Calculated properties

With r²SCAN, we obtain for V_W⁰ (16-fold site) in W₄Ni₉ in R-3m (nickel-rich, 52 atoms/cell) a formation energy of 3.33 eV.